Calculations on ZrTiMn [Imma] with DFT-r2SCAN yield a Fermi-level density of states of 0.99 per eV per atom. Calculations on Cu6MgS6 [R-3m] with DFT-r2SCAN yield a V/N of 16.5 Å3/atom.